amorphous In-Ga-O with In:Ga = 1:5, O atom (bonded to 3 Ga; 3.03 Å from the defect) at an O vacancy holding one H (charge +1; as H on metal; the missing O was bonded to 4 Ga; nearest metals Ga at 1.9 Å, Ga at 2.2 Å, Ga at 2.3 Å, Ga at 2.5 Å and Ga at 3.3 Å) by HSE06 on r2SCAN geometries (remark: such values missed their lab check; a learned potential made the glass) → ¹⁷O C_Q 5.10 MHz
interstitial O near the interface of amorphous Al2O3 on β-Ga2O3(-201), 4.2 Å into the β-Ga2O3 from interface 1, bonded to 2 O at charge +2, bonded to 3 Ga at charge -2 by TASK (remark: one site in one model; its depth differs with its charge; the same calculation in HSE06 missed its lab check) → (+1/0) charge transition level above the VBM of β-Ga2O3 0.76 eV
gaseous IrOCl4, name: tetrachlorooxoiridium by binary-encounter-Bethe (BEB) theory on G0W0 levels//ωB97X-D3(BJ) (remark: not checked against measurements) → ⟨σ_ion v⟩ for Maxwellian electrons at kT_e = 2 eV 3.7e-16 m³/s, ⟨σ_ion v⟩ for Maxwellian electrons at kT_e = 3 eV 3.5e-15 m³/s, ⟨σ_ion v⟩ for Maxwellian electrons at kT_e = 5 eV 2.5e-14 m³/s, ⟨σ_ion v⟩ for Maxwellian electrons at kT_e = 10 eV 1.4e-13 m³/s
stibnite Sb2S3, P_S center, Wyckoff 4c, CN = 3 (Sb), d_avg = 2.72 Å by r2SCAN+rVV10 → d_min(P–S), q = +5 2.12 Å, off-center displacement of P (charge state +5) 2.30 Å, d_min(P–Sb), q = -1 2.53 Å, off-center displacement of P (charge state -1) 0.08 Å
Ge4SeS3 (space group P-1), Ga on Ge's site, an ordered alloy, on the 2i site with 3 S neighbours at a mean 2.44 Å by r2SCAN+rVV10 → net atomic charge of Ga from Bader analysis, defect charge state +1 1.10 e, net atomic charge of Ga from Bader analysis, defect charge state 0 0.88 e, net atomic charge of Ga from Bader analysis, defect charge state -1 0.63 e
baddeleyite-type HfO2, Sn_Hf-Ca_Hf pair, charge -1, spin 1/2, about C1 symmetry, nucleus: Hf with 7 O at 2.04 to 2.21 Å, 3.14 Å from the atom with the most spin by r2SCAN on HSE06 geometries (remark: this charge is never the stable one) → integrated spin magnetization in the atom's Voronoi volume -0.005 electrons
amorphous In-Ga-O with In:Ga = 2:1, O atom (bonded to 3 In; 1.67 Å from the defect) at interstitial H (charge +1; as a hydroxyl; nearest metals In at 2.3 Å, In at 2.6 Å, In at 2.7 Å, In at 2.7 Å and Ga at 3.0 Å) by HSE06 on r2SCAN geometries (remark: such values missed their lab check; a learned potential made the glass) → ¹⁷O C_Q 4.75 MHz
fourth intermediate in the aqueous cleavage of the Si-N bond of Si(NHSiH3)(NH2)2-NH2 (a cluster model of silicon nitride) by HF with H3PO4, 3 further explicit waters, etchant at 1 mol/L, its parts already together, associative path; at this point: adduct by B3LYP-D4/C-PCM → d(Si–N) for the bond to the leaving group 1.862 Å, silicon–fluorine distance in the new bond 1.719 Å, angle θ between the newly formed bond and the bond to the leaving group (LG) 88 °
Ru atom inserted into amorphous Sc2O3, 0 charge state, average over supercells by PBEsol on r2SCAN geometries (remark: not checked against measurements; a learned potential made the glass) → barrier to diffuse 10 Å from its lowest-energy site 2.26 eV
beta-Si3N4, Os_Si center, charge -1, spin 1/2, about Cs symmetry, nucleus: N with 3 Si at 1.72 to 1.75 Å, 4.55 Å from the atom with the most spin, mean of 2 alike by HSE06 → isotropic hyperfine parameter A_iso of ¹⁴N 3.96 MHz, nitrogen-14 anisotropic hyperfine parameter (A∥ − a)/2 0.47 MHz, ¹⁴N nuclear quadrupole coupling constant -2.32 MHz, EFG asymmetry (Vxx − Vyy)/Vzz 0.26, integrated spin magnetization in the atom's Voronoi volume 0.009 electrons, PAW-sphere s spin population of the atom 0.001 electrons
GaN (000-1) face covered with adsorbed hydrogen, reaction SiH2Cl2(g) + H* → SiH2Cl* + HCl(g) (exchange with a surface group; the molecule's Cl atom bonds to the surface group's H atom, and the rest of the molecule stays on the surface) at a surface N atom, θ_H = 0.75 ML, cell area 1.05 nm² by RPBE//r2SCAN+rVV10 (remark: not checked against measurements) → E_ads of the unreacted molecule (negative = bound) -0.51 eV, energy change on going from the separated reactants to the separated products 0.82 eV
gas-phase protolysis TaH2Cp2I + HI → TaHCp2I2 + H2 by PBE0-D3(BJ)//ωB97X-D3(BJ) (remark: the same calculation in ωB97M-V missed its lab check on activation energies) → enthalpic barrier at 298 K from infinitely separated reactants along the singlet reaction path 25.7 kJ mol⁻¹
Si–Si bond cleavage in the silicon cluster model SiH3-SiH3 by NH2O⁻ in aqueous solution, 3 additional explicit water molecules, 1 M etchant, associative mechanism by LC-ωPBE-D3(BJ)/SMD//B3LYP-D4 (remark: this method missed its lab check; the change with temperature is unreliable) → log10 of the Eyring rate constant per bond (s⁻¹) at 80 °C and 1 M etchant 2.8
In-Ga-Zn oxide (amorphous, 1:3:2 metal atomic ratio), Ga atom (with a share of the trapped electrons; neighbours O at 1.82, 1.86 and 2.05 Å; nearest metal In at 2.57 Å; 2.34 Å from the defect) at interstitial H (charge -1; as a hydroxyl; nearest metals Ga at 2.3 Å, Zn at 2.4 Å, Zn at 2.7 Å, In at 2.8 Å and Ga at 2.8 Å) by LAK on r2SCAN geometries (remark: such values missed their lab check; a learned potential made the glass; metals trap two of the electrons, and in HSE06 such forms are almost never as stable as charge +1; includes a lasting rearrangement of the glass) → ⁷¹Ga QCC (C_Q) 34.8 MHz, electric-field-gradient (EFG) asymmetry η 0.54
FeSi-type RuSi, K_i center by r²SCAN (remark: a lower state may be missing; the guest may have taken a host atom's site) → unpaired electron count at charge +1 0.0, unpaired electron count at charge 0 1, local magnetic moment on the K atom in charge state 0, within its PAW sphere 0.01 μ_B
Hf (space group P6_3/mmc), B trapped at a vacancy, nearest neighbors of B: 6 Hf by r2SCAN+rVV10 on rescaled r2SCAN geometries (remark: not checked against measurements; a site further from the vacancy may bind it more) → ZPE-uncorrected E_bind(B_i–vacancy) with attraction taken as positive -0.04 eV, trapping energy of interstitial boron at the vacancy (positive if trapping is favourable, including r2SCAN zero-point energy) -0.04 eV
diamond-cubic Ge (space group Fd-3m), S_Ge-Bi_Ge pair, lowest-energy structure taken separately for each charge by HSE06 → P_min (q = -1, EF at VBM), lowest principal value of the elastic dipole tensor Pij (P > 0 for expansion) 2.0 eV, middle eigenvalue of the elastic dipole tensor, charge state -1, EF at the valence band maximum (positive for lattice expansion) 4.7 eV, P1 in the -1 charge state for EF = Ev (elastic dipole principal values ordered P1 ≥ P2 ≥ P3, positive for dilatation of the crystal) 13.5 eV
a single Al adatom on Zn(0001) by transition-state theory on RPBE with r2SCAN+rVV10's prefactor (remark: the same calculation in r2SCAN+rVV10 missed its lab check on barriers; the search for paths was incomplete; a saddle lies slightly off the traced path; the prefactor is assumed, and may be tenfold off) → atomic exchange rate per path, adatom with surface atom, at 25 °C 360000 s⁻¹, atomic exchange rate per path, adatom with surface atom, at 100 °C 8.7e+06 s⁻¹, atomic exchange rate per path, adatom with surface atom, at 250 °C 3.2e+08 s⁻¹, atomic exchange rate per path, adatom with surface atom, at 400 °C 2.4e+09 s⁻¹
equilibrium between [GeCl(H2O)2]⁺ + H2O and [GeCl(OH)(H2O)2] + H⁺ in water by DLPNO-CCSD(T)/CBS//B3LYP-D4 plus ωB97M-V/SMD solvation with no outer waters and a literature proton hydration energy (remark: the same calculation in ωB97M-V/SMD missed its lab check; the method's mean absolute error on like measurements is 4.4 log units) → pK_a at 25 °C -1.9
aqueous cleavage of the Si-O bond of Si(C6H5)(OH)2-OSiH3 (a cluster model of a low-k film or a silane's monolayer) by H3PO4, 3 additional explicit water molecules, 1 M etchant, associative mechanism by ωB97M-V/SMD//B3LYP-D4 (remark: this method missed its lab check) → Gibbs free energy of the reactant complex relative to the separated reactants at 25 °C 15.7 kJ mol⁻¹, Gibbs free energy of the first intermediate (adduct) relative to the separated reactants at 25 °C 53.6 kJ mol⁻¹, ΔG of TS2 vs. separated reactants (H transfer, 25 °C) 65.9 kJ mol⁻¹, G(INT2, adduct) − G(separated reactants) at 25 °C 58.8 kJ mol⁻¹, Gibbs free energy of TS3 (Si-O bond cleavage) relative to the separated reactants at 25 °C 63.8 kJ mol⁻¹, G_rel of the product complex (25 °C, reference: infinitely separated reactants) 21.3 kJ mol⁻¹
vapor-phase ligand metathesis of HfF4 with BBr3 giving HfBrF3 and BBr2F by ωB97X-D3(BJ) → ΔS of reaction at 1 bar and 298 K 19.9 J/(mol K), change in zero-point energy on reaction 2.5 kJ mol⁻¹
*CH3CH(CH3)OH → *CH3C(CH3)OH + *H on Rh(111) predosed with fluorine to 9.9 atoms nm⁻², supercell area of 1.01 nm² by RPBE//rev-vdW-DF2 (remark: the barrier may be too high, as the path starts above the reactants' lowest state; only an estimate, as no saddle converged) → intrinsic activation energy of the surface step, from the adsorbed reactant 1.47 eV, coverage-induced shift of the transition-state energy from its clean-surface value, both relative to the gas phase 0.08 eV
TaB2 (space group P6/mmm), Re diffusing by the vacancy mechanism, occupying the Ta lattice site, associated with a missing Ta atom by r²SCAN (remark: this method missed its lab check; the ideal crystal is unstable in this method) → Ea for diffusion at constant cv 4.91 eV
hydroxylated α-Al2O3(0001), with 15.3 bridging OH per nm², band of the symmetric C-H stretch of CH3 bonded to Al (5 modes per cell) at the reacting site after the step O-SiMe3* + Al2Me6 → O-Al2Me5* + SiMe4 (earlier: SiMe3(NMe2) binds at O-H and loses NMe2 as HNMe2), 1.4 nm² cell by rev-vdW-DF2 (remark: the product may have lower forms) → mean internuclear distance r of the bonds taking part in the stretch 1.106 Å
diffusion of the interstitial B along the Σ11 (113)[1-10] symmetric tilt grain boundary in fluorite CoSi2 by PBEsol (remark: not checked against measurements; a path might leave an antisite behind) → migration barrier Em, [33-2] direction 1.81 eV
aqueous-phase scission of the titanium–oxygen bond in Ti(OH)3-OTi(OH)3 (a molecular model for TiO2) by the OH⁻ ion, hydrolytic pathway, 1 M etchant, 2 added explicit waters by LC-ωPBE-D3(BJ)/SMD//B3LYP-D4 (remark: this method missed its lab check; includes the metal's uptake of water; the metal may hold too few waters; forms with a further bridge, which can be much lower, were left out) → Gibbs free energy of the reactant complex relative to the separated reactants at 25 °C -49.7 kJ mol⁻¹, ΔG(separated reactants → TS) at 25 °C for Ti–O rupture -13.6 kJ mol⁻¹, G_rel of the product complex (25 °C, reference: infinitely separated reactants) -28.4 kJ mol⁻¹
InAl3As4 (space group P-43m), interstitial P, an ordered alloy by DD-RSH-CAM (remark: a lower state may be missing; this method missed its lab check) → E(+1/-1) - E_VBM 1.30 eV, E_CBM - E(+1/-1) 0.95 eV
Cl-covered Si0.5Ge0.5(100) surface (2×1, 1 Cl on each dimer atom), etch step (*Si)SiCl3 → *SiCl + SiCl2(g) (SiCl2 leaving; once the site has reacted with 2 Cl2), at the Si initially bonded to Cl at 2.05, 2.05 and 2.06 Å and to Si at 2.46 Å, breaking its 2.06 Å and 2.46 Å bonds, 1.22 nm² cell by r2SCAN+rVV10 (remark: not checked against measurements; includes the strain of a crowded layer; may include the relief of strain in an etched pit; one random arrangement of the alloy) → ΔE (adsorbed products, before desorption) 0.72 eV
TiN (space group Fm-3m), P trapped at a vacancy of N, P uptake from PH3 with H2 evolution, at a site bordered by 6 Ti, counting the cost of creating the vacancy by moving one N to its elemental phase by r2SCAN+rVV10 on rescaled r2SCAN geometries (remark: not checked against measurements) → E_sol (no ZPE) 4.50 eV, ZPE-corrected solution energy (ZPE from r2SCAN) 4.35 eV
pristine RuAl(110), ordered monolayer of the phosphonic acid C6H7O3P (R-PO(OH)2 → RPO3H* + ½ H2, R = phenyl), molecular coverage 3.19 nm⁻², 2 per periodic cell by optB88-vdW on rev-vdW-DF2 geometries (remark: this kind of calculation missed its lab check; r2SCAN+rVV10's magnetism here may be an artefact; such changes were mostly too negative; noisy by about 0.05 eV; a ring has leant over, and binds through its carbons) → work function shift relative to the uncoated surface -0.21 eV
HfZrO4 (space group Pc), W on Hf's site next to a vacancy of O, polar orthorhombic phase, Hf and Zr in alternate (001) planes, charge +1, spin 1/2, on the O site with 2 Hf and 2 Zr at a mean 2.19 Å, about C1 symmetry, nucleus: Hf with 7 O at 2.04 to 2.24 Å, 3.5 Å from the atom with the most spin by DD-PBE0 on HSE06 geometries (remark: hardly checked against measurements for such a metal; the isotropic part lacks core polarization) → ¹⁷⁷Hf isotropic hyperfine parameter a_iso 16.3 MHz, dipolar ¹⁷⁷Hf hyperfine coupling constant T (A∥ = a_iso + 2T) 0.75 MHz
orthorhombic Sb2Se3, Pd_i center by r2SCAN+rVV10 with HSE06 band edges (remark: a lower state may be missing; less sure for a partly filled d or f shell; a charge may not be stable) → E(+4/+2) - E_VBM 0.29 eV, E_CBM - E(+4/+2) 1.12 eV